Relaxed structures from a DFT study of As substituting for Si at the coincidence interface of B20 CoSi(001) with N-terminated TiN(111)

They can include metastable forms and reference structures, such as a clean host or a free molecule. Learned potentials proposed many of the starting structures, and made any amorphous part.

A periodic cell (AsCo72N60Si71Ti45), relaxed in r2SCAN with the first 54 atoms held:
249
Lattice="8.7644 0 0 -4.3822 13.1466 0 0.7467 -0.1852 22.2947" pbc="T T T"
Ti 0.09 1.75 17.892
Ti 5.977 6.956 17.897
Ti 0.124 12.297 17.925
Ti 6.015 1.684 18.019
Ti 1.597 4.384 18.033
Ti 4.493 4.379 17.973
Ti 3.064 6.923 18.027
Ti 3.074 1.722 18.06
Ti 7.395 4.309 18.058
Ti 0.034 7.047 18.051
Ti 1.582 9.596 18.06
Ti 4.477 9.56 18.067
Ti -1.312 9.662 18.142
Ti -2.784 12.291 18.069
Ti 3.059 12.15 18.187
N 5.948 5.239 18.941
N 3.077 0.031 19.008
N 5.958 -0.015 18.958
N 1.532 2.603 18.969
N 4.574 2.638 19.04
N 7.462 2.602 19.043
N 3.011 5.203 19.038
N 0.084 5.272 19.012
N 8.906 0.105 19.114
N 4.559 7.703 19.064
N -1.406 7.953 19.092
N 0.186 10.664 19.104
N 1.567 7.877 19.211
N 3.033 10.432 19.178
N -2.846 10.471 19.238
Co 2.188 0.262 20.638
Si 5.327 7.133 20.629
Co -2.133 9.058 20.647
Co 2.132 9.245 20.639
Co 6.234 0.248 20.744
Si 5.294 2.733 20.652
Si 1.304 2.799 20.677
Si 0.887 11.247 20.675
Si -0.209 4.94 20.756
Co 2.172 4.979 20.778
Co 6.237 5.01 20.767
Si 1.281 7.085 20.806
Si -3.098 11.272 20.809
Si 8.546 0.301 20.894
Co 7.627 2.656 21.034
Co 3.392 11.308 21.538
Si 4.17 0.264 21.617
Si -0.113 9.065 21.648
Si 4.188 4.735 21.657
Co -0.956 6.961 21.7
Si 4.215 9.076 21.666
Co 3.294 2.582 21.787
Co 3.347 6.999 21.851
Co -1.056 11.274 21.852
Co 0.272 1.768 0.303
Co 4.818 1.873 0.513
Si 5.752 4.077 0.541
Si 1.224 4.101 0.642
Co 0.408 6.202 0.634
Co 4.809 10.548 0.629
Co 0.449 10.61 0.64
Si 1.312 12.82 0.614
Si -3.146 12.871 0.639
Co 4.817 6.245 0.677
Si 5.688 8.432 0.675
Si 1.279 8.493 0.72
Si 7.011 1.869 1.29
Si 2.666 1.845 1.488
Co -0.853 3.955 1.545
Co 3.576 3.997 1.549
Si -1.699 6.202 1.458
Si 2.656 10.673 1.472
Co 3.531 12.781 1.532
Si 2.678 6.238 1.557
Co -0.831 8.382 1.578
Co 3.557 8.414 1.599
Si -1.696 10.616 1.576
Co -0.835 12.783 1.56
Co 1.323 0.549 2.802
Co 5.726 0.555 2.775
Si 0.451 2.655 2.822
Si 4.875 2.665 2.815
Co 1.333 4.901 2.81
Co 5.738 4.898 2.788
Co 1.341 9.331 2.847
Co 5.72 9.309 2.848
Si 0.477 7.057 2.877
Si 4.874 7.055 2.873
Si 0.478 11.468 2.881
Si 4.848 11.458 2.87
Si 3.48 0.486 3.685
Si 7.847 0.499 3.653
Co 2.599 2.706 3.705
Co 6.989 2.706 3.704
Si -0.897 4.858 3.662
Si 3.491 4.855 3.669
Co -1.761 7.107 3.728
Co 2.611 7.115 3.738
Si -0.895 9.256 3.716
Si 3.474 9.277 3.709
Co 2.615 11.508 3.735
Co -1.77 11.498 3.763
Co 0.421 1.796 4.989
Co 4.806 1.799 4.985
Si 1.288 4.044 5.02
Si 5.674 4.03 5.015
Co 0.427 6.196 5.003
Co 4.806 6.187 4.987
Co 0.414 10.599 5.028
Co 4.792 10.59 5.032
Si 1.292 8.449 5.07
Si 5.686 8.442 5.057
Si -3.101 12.807 5.066
Si 1.28 12.807 5.069
Si -1.699 6.247 5.849
Si 2.664 1.83 5.86
Si 7.038 1.848 5.857
Co -0.852 3.994 5.888
Co 3.532 3.973 5.877
Si 2.668 6.246 5.855
Co -0.836 8.403 5.942
Co 3.524 8.404 5.919
Si -1.695 10.634 5.93
Si 2.639 10.649 5.905
Co 3.511 12.753 5.941
Co -0.847 12.744 5.958
Co 5.749 4.893 7.128
Co 1.352 0.504 7.198
Co 5.712 0.527 7.183
Si 0.493 2.684 7.166
Co 1.359 4.922 7.155
Si 4.868 7.063 7.168
Co 5.769 9.297 7.183
Co 1.338 9.35 7.186
Si 4.843 11.434 7.242
Si 4.85 2.643 7.251
Si 0.494 7.101 7.27
Si 0.436 11.433 7.452
Si 3.472 4.817 8.007
Co -1.754 7.057 8.048
Si 3.534 0.507 8.094
Si 7.766 0.459 8.093
Co 2.641 2.703 8.09
Co 6.999 2.763 8.095
Si -0.883 4.878 8.055
Co 2.601 7.102 8.093
Si 3.412 9.199 8.089
Si -0.815 9.221 8.183
Co -1.743 11.428 8.25
Co 2.459 11.544 8.444
Co 0.381 1.856 9.19
Co 4.79 6.121 9.174
Co 0.491 6.166 9.326
Co 4.736 10.509 9.252
Si 1.331 4.067 9.38
Si 5.668 4.053 9.36
Si 5.622 8.349 9.366
Co 4.851 1.84 9.478
As -3.183 12.835 9.512
Co 0.306 10.455 9.997
Si 1.201 12.824 10.127
Si 7.097 1.885 10.227
Si 2.722 6.041 10.227
Co -1.079 8.095 10.256
Co 3.611 8.138 10.256
Si 1.233 8.177 10.281
Co -1.058 12.957 10.276
Si 2.372 1.959 10.365
Co 3.594 3.906 10.393
Co -0.684 4.072 10.383
Si 6.77 5.985 10.399
Si -2.01 10.273 10.383
Si 2.733 10.307 10.358
Co 3.548 12.899 10.455
N 7.374 2.662 11.806
N 3.023 5.253 11.826
N 1.631 2.468 11.934
N 4.493 2.705 11.858
N 0.053 5.173 11.949
N 1.647 13.017 11.896
N 6.019 5.429 11.97
N 1.542 7.853 12.023
N 4.47 7.932 11.99
N -2.735 10.493 11.973
N 0.163 10.528 11.991
N 3.041 -0.008 12.081
N 8.909 -0.047 12.054
N -1.348 7.886 12.093
N 2.997 10.518 12.059
Ti 4.521 0.971 12.833
Ti 0.148 3.483 12.889
Ti 7.443 0.849 12.972
Ti 3.041 3.512 12.977
Ti 5.935 3.568 12.984
Ti 1.514 6.09 13.011
Ti 4.52 6.209 12.979
Ti 3.055 8.739 13.012
Ti 0.095 8.819 12.973
Ti -1.285 11.43 13.004
Ti 4.533 11.401 13.002
Ti 1.584 0.825 13.106
Ti -1.312 6.17 13.124
Ti 5.954 8.744 13.063
Ti 1.563 11.375 13.138
N 5.958 1.759 14.215
N 4.491 4.408 14.235
N 0.105 1.734 14.284
N 3.077 1.75 14.273
N 1.568 4.342 14.251
N 7.43 4.355 14.264
N 0.137 6.999 14.335
N 3.015 6.999 14.289
N 5.949 7.027 14.317
N -1.331 9.645 14.343
N 4.495 9.638 14.329
N -2.8 12.227 14.331
N 0.13 12.262 14.33
N 3.058 12.257 14.31
N 1.57 9.623 14.358
Ti 7.421 2.647 15.445
Ti 3.057 -0.001 15.502
Ti 5.982 0.033 15.48
Ti 1.582 2.619 15.484
Ti 4.516 2.619 15.467
Ti 0.115 5.213 15.537
Ti 3.046 5.25 15.466
Ti 5.949 5.27 15.482
Ti -1.326 7.905 15.536
Ti 1.574 7.884 15.538
Ti 4.473 7.876 15.538
Ti 8.87 -0.054 15.562
Ti -2.798 10.504 15.567
Ti 0.111 10.495 15.565
Ti 3.057 10.499 15.585
N 1.596 0.862 16.73
N 4.508 0.906 16.709
N 7.423 0.866 16.693
N 0.112 3.499 16.688
N 3.034 3.493 16.699
N 5.97 3.493 16.676
N -1.322 6.128 16.71
N 1.563 6.126 16.736
N 4.478 6.103 16.709
N 1.611 11.388 16.748
N 3.032 8.729 16.8
N 0.11 8.781 16.797
N 5.966 8.774 16.763
N -1.355 11.389 16.765
N 4.501 11.366 16.819

A periodic cell (AsCo72N60Si71Ti45), relaxed in r2SCAN with the first 54 atoms held:
249
Lattice="8.7644 0 0 -4.3822 13.1466 0 0.7467 -0.1852 22.2947" pbc="T T T"
Ti 0.09 1.75 17.892
Ti 5.977 6.956 17.897
Ti 0.124 12.297 17.925
Ti 6.015 1.684 18.019
Ti 1.597 4.384 18.033
Ti 4.493 4.379 17.973
Ti 3.064 6.923 18.027
Ti 3.074 1.722 18.06
Ti 7.395 4.309 18.058
Ti 0.034 7.047 18.051
Ti 1.582 9.596 18.06
Ti 4.477 9.56 18.067
Ti -1.312 9.662 18.142
Ti -2.784 12.291 18.069
Ti 3.059 12.15 18.187
N 5.948 5.239 18.941
N 3.077 0.031 19.008
N 5.958 -0.015 18.958
N 1.532 2.603 18.969
N 4.574 2.638 19.04
N 7.462 2.602 19.043
N 3.011 5.203 19.038
N 0.084 5.272 19.012
N 8.906 0.105 19.114
N 4.559 7.703 19.064
N -1.406 7.953 19.092
N 0.186 10.664 19.104
N 1.567 7.877 19.211
N 3.033 10.432 19.178
N -2.846 10.471 19.238
Co 2.188 0.262 20.638
Si 5.327 7.133 20.629
Co -2.133 9.058 20.647
Co 2.132 9.245 20.639
Co 6.234 0.248 20.744
Si 5.294 2.733 20.652
Si 1.304 2.799 20.677
Si 0.887 11.247 20.675
Si -0.209 4.94 20.756
Co 2.172 4.979 20.778
Co 6.237 5.01 20.767
Si 1.281 7.085 20.806
Si -3.098 11.272 20.809
Si 8.546 0.301 20.894
Co 7.627 2.656 21.034
Co 3.392 11.308 21.538
Si 4.17 0.264 21.617
Si -0.113 9.065 21.648
Si 4.188 4.735 21.657
Co -0.956 6.961 21.7
Si 4.215 9.076 21.666
Co 3.294 2.582 21.787
Co 3.347 6.999 21.851
Co -1.056 11.274 21.852
Co 0.273 1.769 0.303
Co 4.82 1.875 0.512
Si 5.753 4.08 0.542
Si 1.225 4.103 0.642
Co 0.409 6.204 0.636
Co 4.809 10.547 0.628
Co 0.45 10.61 0.639
Si 1.313 12.822 0.613
Si -3.145 12.872 0.637
Co 4.818 6.245 0.678
Si 5.689 8.432 0.676
Si 1.28 8.493 0.721
Si 7.013 1.872 1.289
Si 2.67 1.848 1.487
Co -0.853 3.959 1.547
Co 3.578 4.001 1.55
Si -1.699 6.205 1.46
Si 2.656 10.674 1.471
Co 3.532 12.783 1.53
Si 2.679 6.241 1.559
Co -0.831 8.382 1.579
Co 3.558 8.414 1.601
Si -1.695 10.616 1.575
Co -0.833 12.785 1.559
Co 1.325 0.553 2.797
Co 5.728 0.559 2.772
Si 0.454 2.66 2.819
Si 4.879 2.669 2.815
Co 1.335 4.906 2.811
Co 5.738 4.902 2.792
Co 1.342 9.331 2.848
Co 5.721 9.31 2.849
Si 0.477 7.06 2.88
Si 4.875 7.057 2.879
Si 0.481 11.47 2.878
Si 4.849 11.459 2.866
Si 7.848 0.504 3.649
Si 3.484 0.49 3.682
Co 2.604 2.712 3.702
Co 6.99 2.711 3.706
Si -0.896 4.863 3.663
Si 3.494 4.861 3.673
Co -1.76 7.109 3.735
Co 2.613 7.118 3.742
Si -0.893 9.257 3.717
Si 3.475 9.279 3.71
Co 2.617 11.511 3.732
Co -1.767 11.5 3.757
Co 0.421 1.805 4.981
Co 4.813 1.8 4.984
Si 1.292 4.049 5.018
Si 5.679 4.034 5.025
Co 0.426 6.202 5.008
Co 4.809 6.19 5
Co 0.418 10.602 5.024
Co 4.794 10.596 5.029
Si 5.686 8.446 5.061
Si 1.292 8.452 5.073
Si -3.098 12.814 5.051
Si 1.286 12.81 5.07
Si 2.674 1.841 5.852
Si 7.044 1.85 5.865
Co -0.85 3.999 5.882
Co 3.537 3.98 5.882
Si -1.701 6.252 5.863
Si 2.667 6.256 5.861
Co -0.838 8.405 5.949
Co 3.527 8.408 5.925
Si -1.695 10.637 5.918
Si 2.645 10.654 5.906
Co 3.516 12.758 5.928
Co -0.842 12.751 5.951
Co 5.748 4.895 7.147
Co 1.363 0.524 7.17
Co 5.727 0.521 7.193
Si 4.845 2.621 7.239
Si 0.496 2.689 7.162
Co 1.356 4.927 7.152
Si 4.87 7.074 7.184
Co 5.768 9.307 7.187
Co 1.34 9.356 7.185
Si 4.856 11.46 7.241
Si 0.491 7.113 7.282
Si 0.446 11.441 7.436
Si 3.454 4.838 8
Si -0.851 4.881 8.027
Si 7.815 0.436 8.087
Si 3.506 0.479 8.115
Co 2.651 2.704 8.097
Co 7.004 2.76 8.108
Co -1.757 7.059 8.08
Co 2.594 7.115 8.106
Si 3.415 9.214 8.095
Si -0.817 9.245 8.188
Co -1.753 11.437 8.201
Co 2.472 11.537 8.423
Co 0.396 1.844 9.179
Co 4.783 6.15 9.185
Co 4.744 10.548 9.241
Co 0.478 6.165 9.341
Si 1.332 4.056 9.392
Si 5.64 8.409 9.382
Si -3.137 12.858 9.406
Co 4.838 1.777 9.476
As 5.676 4.054 9.466
Co 0.334 10.487 10.006
Si 7.143 1.804 10.232
Si 2.705 6.048 10.231
Si 1.237 12.813 10.156
Co -1.058 8.171 10.258
Si 1.247 8.198 10.273
Co 3.621 8.152 10.258
Co -1.083 12.858 10.284
Si 2.337 1.867 10.36
Co 3.528 3.877 10.391
Co -0.666 4.068 10.406
Si 6.856 6.069 10.414
Si 2.762 10.338 10.361
Si -2.018 10.425 10.377
Co 3.656 12.841 10.389
N 7.382 2.637 11.791
N 3.019 5.247 11.821
N 1.633 2.457 11.929
N 4.482 2.686 11.88
N 6.034 5.458 11.938
N 1.592 13.021 11.936
N 8.916 -0.056 12.024
N 0.051 5.173 11.952
N 1.546 7.853 12.017
N 4.474 7.936 11.988
N -2.739 10.493 11.992
N 0.166 10.53 11.992
N 3.034 -0.003 12.072
N -1.349 7.879 12.086
N 2.99 10.52 12.07
Ti 4.514 0.962 12.879
Ti 0.151 3.472 12.886
Ti 7.442 0.834 12.959
Ti 3.041 3.505 12.985
Ti 5.935 3.55 12.973
Ti 1.512 6.089 13.008
Ti 4.526 6.204 12.958
Ti 3.055 8.738 13.014
Ti 0.092 8.817 12.96
Ti -1.289 11.437 12.995
Ti 4.529 11.405 12.988
Ti 1.577 0.825 13.107
Ti -1.315 6.165 13.144
Ti 5.956 8.75 13.058
Ti 1.559 11.375 13.147
N 5.961 1.759 14.218
N 1.565 4.34 14.249
N 4.495 4.407 14.227
N 0.101 1.728 14.28
N 3.069 1.749 14.281
N 7.429 4.35 14.26
N 0.138 6.999 14.335
N 3.017 6.998 14.285
N 5.947 7.026 14.315
N -1.331 9.641 14.344
N 4.495 9.637 14.331
N -2.804 12.226 14.333
N 0.121 12.26 14.338
N 3.057 12.255 14.309
N 1.568 9.619 14.362
Ti 7.419 2.647 15.436
Ti 3.052 -0.002 15.509
Ti 5.981 0.034 15.484
Ti 1.581 2.615 15.487
Ti 4.513 2.622 15.469
Ti 0.117 5.209 15.538
Ti 3.046 5.251 15.462
Ti 5.947 5.265 15.48
Ti -1.324 7.902 15.538
Ti 1.57 7.883 15.535
Ti 4.477 7.87 15.535
Ti 8.866 -0.055 15.561
Ti -2.8 10.499 15.567
Ti 0.108 10.493 15.564
Ti 3.058 10.497 15.585
N 1.593 0.861 16.731
N 4.507 0.906 16.71
N 7.423 0.866 16.694
N 0.109 3.499 16.689
N 3.033 3.492 16.7
N 5.97 3.493 16.675
N -1.323 6.126 16.709
N 1.563 6.124 16.735
N 4.478 6.101 16.709
N 1.61 11.388 16.748
N 3.033 8.727 16.798
N 0.11 8.781 16.797
N 5.966 8.773 16.762
N -1.356 11.388 16.765
N 4.5 11.365 16.818

A periodic cell (AsCo72N60Si71Ti45), relaxed in r2SCAN with the first 54 atoms held:
249
Lattice="8.7644 0 0 -4.3822 13.1466 0 0.7467 -0.1852 22.2947" pbc="T T T"
Ti 0.09 1.75 17.892
Ti 5.977 6.956 17.897
Ti 0.124 12.297 17.925
Ti 6.015 1.684 18.019
Ti 1.597 4.384 18.033
Ti 4.493 4.379 17.973
Ti 3.064 6.923 18.027
Ti 3.074 1.722 18.06
Ti 7.395 4.309 18.058
Ti 0.034 7.047 18.051
Ti 1.582 9.596 18.06
Ti 4.477 9.56 18.067
Ti -1.312 9.662 18.142
Ti -2.784 12.291 18.069
Ti 3.059 12.15 18.187
N 5.948 5.239 18.941
N 3.077 0.031 19.008
N 5.958 -0.015 18.958
N 1.532 2.603 18.969
N 4.574 2.638 19.04
N 7.462 2.602 19.043
N 3.011 5.203 19.038
N 0.084 5.272 19.012
N 8.906 0.105 19.114
N 4.559 7.703 19.064
N -1.406 7.953 19.092
N 0.186 10.664 19.104
N 1.567 7.877 19.211
N 3.033 10.432 19.178
N -2.846 10.471 19.238
Co 2.188 0.262 20.638
Si 5.327 7.133 20.629
Co -2.133 9.058 20.647
Co 2.132 9.245 20.639
Co 6.234 0.248 20.744
Si 5.294 2.733 20.652
Si 1.304 2.799 20.677
Si 0.887 11.247 20.675
Si -0.209 4.94 20.756
Co 2.172 4.979 20.778
Co 6.237 5.01 20.767
Si 1.281 7.085 20.806
Si -3.098 11.272 20.809
Si 8.546 0.301 20.894
Co 7.627 2.656 21.034
Co 3.392 11.308 21.538
Si 4.17 0.264 21.617
Si -0.113 9.065 21.648
Si 4.188 4.735 21.657
Co -0.956 6.961 21.7
Si 4.215 9.076 21.666
Co 3.294 2.582 21.787
Co 3.347 6.999 21.851
Co -1.056 11.274 21.852
Co 0.273 1.768 0.303
Co 4.82 1.873 0.512
Si 5.754 4.078 0.541
Si 1.225 4.101 0.642
Co 0.409 6.202 0.635
Co 4.81 10.547 0.628
Co 0.45 10.61 0.639
Si 1.313 12.821 0.613
Si -3.145 12.871 0.637
Co 4.817 6.245 0.677
Si 5.689 8.431 0.676
Si 1.28 8.492 0.721
Si 7.013 1.87 1.289
Si 2.669 1.846 1.487
Co -0.852 3.956 1.547
Co 3.578 3.998 1.549
Si -1.698 6.203 1.459
Si 2.657 10.672 1.471
Co 3.533 12.781 1.53
Si 2.678 6.238 1.558
Co -0.83 8.381 1.578
Co 3.558 8.413 1.6
Si -1.694 10.615 1.574
Co -0.832 12.783 1.559
Co 1.326 0.55 2.798
Co 5.728 0.556 2.773
Si 0.455 2.657 2.819
Si 4.878 2.665 2.815
Co 1.334 4.902 2.812
Co 5.74 4.899 2.789
Co 1.343 9.329 2.848
Co 5.722 9.308 2.847
Si 0.478 7.056 2.88
Si 4.875 7.055 2.875
Si 0.481 11.468 2.879
Si 4.849 11.457 2.866
Si 7.848 0.499 3.65
Si 3.485 0.487 3.684
Co 2.603 2.707 3.703
Co 6.992 2.706 3.704
Si -0.894 4.858 3.665
Si 3.493 4.856 3.67
Co -1.759 7.107 3.73
Co 2.612 7.114 3.742
Si -0.891 9.255 3.716
Si 3.475 9.276 3.709
Co 2.617 11.508 3.733
Co -1.766 11.498 3.757
Co 0.423 1.797 4.981
Co 4.813 1.798 4.987
Si 1.293 4.043 5.026
Si 5.678 4.028 5.015
Co 0.431 6.195 5.011
Co 4.807 6.187 4.99
Co 0.421 10.598 5.025
Co 4.794 10.592 5.028
Si 1.294 8.448 5.073
Si 5.687 8.443 5.056
Si -3.097 12.809 5.052
Si 1.286 12.808 5.073
Si 2.676 1.834 5.858
Si 7.042 1.845 5.861
Co -0.849 3.996 5.891
Co 3.537 3.97 5.872
Si 2.666 6.244 5.862
Si -1.7 6.251 5.851
Co -0.833 8.402 5.946
Co 3.526 8.403 5.92
Si -1.692 10.634 5.917
Si 2.645 10.649 5.906
Co 3.515 12.754 5.931
Co -0.839 12.747 5.952
Co 5.747 4.89 7.126
Co 1.363 0.513 7.174
Co 5.728 0.522 7.198
Si 0.488 2.666 7.153
Co 1.36 4.914 7.171
Si 4.873 7.073 7.173
Co 1.343 9.349 7.189
Co 5.77 9.306 7.18
Si 4.857 11.454 7.241
Si 4.852 2.629 7.261
Si 0.498 7.104 7.278
Si 0.447 11.435 7.437
Si 3.507 4.828 7.973
Si -0.911 4.893 8.044
Si 7.813 0.429 8.096
Si 3.507 0.474 8.115
Co 2.651 2.702 8.103
Co 7.008 2.752 8.107
Co -1.759 7.073 8.05
Co 2.607 7.1 8.107
Si 3.42 9.208 8.09
Si -0.814 9.232 8.192
Co -1.751 11.425 8.202
Co 2.471 11.535 8.428
Co 0.399 1.821 9.188
Co 4.8 6.118 9.174
Co 4.747 10.541 9.241
Co 0.476 6.187 9.334
Si 5.67 4.039 9.378
Si 5.649 8.395 9.374
Si -3.146 12.834 9.412
Co 4.83 1.798 9.476
As 1.352 4.068 9.477
Co 0.33 10.465 10.002
Si 1.235 12.816 10.144
Si 7.107 1.837 10.22
Si 2.793 6.087 10.255
Co -1.073 8.12 10.263
Si 1.25 8.191 10.28
Co 3.639 8.168 10.252
Co -1.075 12.821 10.277
Si 2.388 1.794 10.368
Co 3.617 3.86 10.431
Co -0.751 4.064 10.365
Si 6.759 6.003 10.404
Si 2.762 10.333 10.36
Si -2.015 10.409 10.378
Co 3.637 12.854 10.397
N 7.372 2.644 11.794
N 3.037 5.264 11.829
N 1.644 2.451 11.904
N 4.492 2.692 11.869
N 1.599 13.022 11.926
N 8.917 -0.051 12.021
N 0.043 5.178 11.96
N 6.016 5.437 11.976
N 1.54 7.853 12.024
N 4.468 7.934 11.998
N -2.739 10.492 11.991
N 0.166 10.528 11.99
N 3.04 0.003 12.064
N -1.352 7.888 12.092
N 2.99 10.521 12.068
Ti 4.519 0.971 12.883
Ti 0.149 3.474 12.87
Ti 7.443 0.839 12.952
Ti 3.041 3.502 12.991
Ti 5.936 3.567 12.974
Ti 1.511 6.088 13.007
Ti 4.518 6.21 12.993
Ti 3.052 8.741 13.014
Ti 0.091 8.822 12.968
Ti -1.289 11.443 12.989
Ti 4.53 11.409 12.988
Ti 1.58 0.829 13.104
Ti -1.314 6.173 13.13
Ti 5.953 8.754 13.059
Ti 1.559 11.38 13.143
N 5.962 1.762 14.218
N 1.564 4.339 14.243
N 4.492 4.406 14.235
N 0.102 1.732 14.273
N 3.071 1.752 14.275
N 7.43 4.352 14.261
N 0.136 7 14.338
N 3.013 7.002 14.294
N 5.95 7.031 14.323
N -1.333 9.645 14.346
N 4.494 9.638 14.332
N -2.803 12.228 14.329
N 0.122 12.262 14.335
N 3.057 12.259 14.306
N 1.567 9.622 14.362
Ti 7.42 2.644 15.436
Ti 3.053 0.002 15.505
Ti 5.982 0.032 15.484
Ti 1.58 2.617 15.481
Ti 4.512 2.623 15.47
Ti 0.116 5.208 15.536
Ti 3.044 5.25 15.468
Ti 5.946 5.266 15.484
Ti -1.327 7.904 15.539
Ti 1.571 7.882 15.538
Ti 4.474 7.875 15.541
Ti 8.867 -0.054 15.558
Ti -2.799 10.503 15.567
Ti 0.108 10.496 15.564
Ti 3.056 10.5 15.584
N 1.594 0.861 16.73
N 4.507 0.906 16.71
N 7.424 0.866 16.692
N 0.109 3.498 16.688
N 3.033 3.492 16.701
N 5.972 3.493 16.676
N -1.322 6.126 16.71
N 1.561 6.125 16.737
N 4.478 6.102 16.71
N 1.61 11.389 16.747
N 3.031 8.729 16.8
N 0.109 8.782 16.797
N 5.966 8.775 16.763
N -1.357 11.39 16.764
N 4.5 11.367 16.817
